{"formula": "Pt2CuAl", "sg": "P4/mmm", "case": "Hg substituting for Al, 1 in 8", "xc": "r2SCAN meta-GGA", "substitution energy [eV]": 2.7}
{"formula": "CoGe₂", "case": "(100) slab, with a thickness of about 7 Å", "xc": "HSE06 hybrid DFT", "calculated band gap [eV]": 0.0}
{"formula": "TeI₄", "sg": "P-1", "case": "chlorine at the iodine position (Cl_I) (1-fold site), 1 out of 24", "xc": "DFT-LDA", "remark": "doubtful: it includes the strain energy of another functional's geometry", "substitution energy [eV]": -0.2}
{"formula": "GaAlPAs", "sg": "Pmm2", "xc": "HSE06 hybrid DFT", "calculated widest gap near the Fermi level [eV]": 1.912, "calculated gap between filled and empty levels [eV]": 1.912}
{"formula": "TiRuPtAl", "sg": "P4mm", "case": "(1 1 0) face, thickness t = 11.1 Å", "xc": "r2SCAN meta-GGA", "surface energy [J/m²]": 1.6}
{"formula": "Sc4GaGeC2", "sg": "P-6m2", "case": "(11-20) surface, 6.5 Å film", "xc": "BEEF-vdW", "remark": "doubtful", "density of states within about 0.2 eV of the Fermi level [states/eV per atom]": 0.488}
{"formula": "Na₂CrMoO₄", "sg": "P2/m", "case": "tungsten at the molybdenum position (W_Mo), 1 out of 4", "xc": "DFT (PBEsol)", "remark": "doubtful: the cell isn't fully relaxed", "density of states within about 0.4 eV of the Fermi level [states/eV per atom]": 0.126, "spin polarisation near the Fermi level [%]": 17.87, "net spin moment of the cell [μB]": 12, "largest spin moment on one atom [μB]": 2.449}
{"formula": "Sr₃NiAg", "sg": "P-1", "case": "neutral nickel-site vacancy (V_Ni), simulation box of 30 atoms", "xc": "r2SCAN+rVV10", "density of states within about 0.4 eV of the Fermi level [states/eV per atom]": 0.806}
{"formula": "Ru₄Ir₅", "sg": "I4/mmm", "case": "(1 1 0) face, thickness t = 11.4 Å", "xc": "DFT (PBEsol)", "surface energy [J/m²]": 3.7}
{"formula": "BaMn₃As₃", "sg": "P6₃/m", "case": "(0001) face, thickness t = 6.1 Å", "xc": "DFT (PBEsol)", "surface energy [J/m²]": 1.2}
{"formula": "RuRh₂", "sg": "P-3m1", "case": "(11-20) face, thickness t = 5.3 Å", "xc": "r2SCAN meta-GGA", "remark": "doubtful", "density of states within about 0.2 eV of the Fermi level [states/eV per atom]": 1.653}
{"formula": "Ba4ZnCuH12", "sg": "Cmmm", "xc": "MACE-MPA-0 (machine-learned potential)", "formation energy [eV per atom]": -0.4}
{"formula": "GeSi₄", "sg": "I4₁/amd", "case": "(0 0 1) face, slab thickness 20.5 Å, H-passivated", "xc": "r2SCAN meta-GGA", "ionization energy [eV]": 4.9}
{"formula": "CsTiTe₂", "sg": "C2/c", "xc": "r2SCAN+D3(BJ)", "remark": "doubtful: it includes the strain energy of another functional's geometry", "formation energy [eV per atom]": -1.1}
{"formula": "Ba2LiAgHfS5", "sg": "P-1", "xc": "optB88-vdW", "remark": "doubtful: it includes the strain energy of another functional's geometry", "energy of mixing from Ba2Li2HfS5 and Ba2Ag2HfS5 in the C2/m structure [meV/atom]": 9.235}
{"formula": "Pb₅SnS₆", "sg": "C2/m", "case": "(0 1 0) face, thickness t = 18.7 Å", "xc": "HSE06 hybrid DFT", "electron affinity [eV]": 3.8}
{"formula": "GaTaO₄", "sg": "C2/m", "case": "(0 0 1) face, thickness t = 6.4 Å", "xc": "DFT (PBEsol)", "electron affinity [eV]": 3.1}
{"formula": "NbRh₂Zn", "sg": "I4/mmm", "case": "(1 0 0) face, thickness t = 4.0 Å", "xc": "HISS", "remark": "doubtful: it includes the strain energy of another functional's geometry", "surface energy [J/m²]": 2.5}
{"formula": "CuHg₂InSe₄", "sg": "Cm", "case": "(0 1 0) face, thickness t = 8.4 Å", "xc": "DFT (PBEsol)", "electron affinity [eV]": 4.5}
{"formula": "ScNi₇", "sg": "P-6m2", "case": "neutral nickel-site vacancy (V_Ni) (site 2 of 3), 24-atom simulation cell, Sc-rich chemical potentials", "xc": "DFT (PBEsol)", "formation energy [eV]": 1.0}
{"formula": "Ba₂La₄As₃N₂", "sg": "I4/mmm", "xc": "r2SCAN meta-GGA", "density of states within about 0.4 eV of the Fermi level [states/eV per atom]": 0.255}
{"formula": "BaRh₂F₁₂", "sg": "P-1", "case": "neutral rhodium-site vacancy (V_Rh), vs. pure elements, 30 atoms/cell", "xc": "r2SCAN+D3(BJ)", "formation energy [eV]": 11.0}
{"formula": "MgZnSnO₄", "sg": "Cm", "case": "neutral tin-site vacancy (V_Sn) (4-fold site), simulation box of 28 atoms", "xc": "DFT (PBEsol)", "net spin moment of the cell [μB]": 4, "largest spin moment on one atom [μB]": 0.593}
{"formula": "LiBa₃Nb₂O₉", "sg": "P-3m1", "case": "neutral lithium-on-barium antisite (Li_Ba) (site 1 of 2), simulation box of 45 atoms", "xc": "DFT (PBEsol)", "density of states within about 0.4 eV of the Fermi level [states/eV per atom]": 0.693}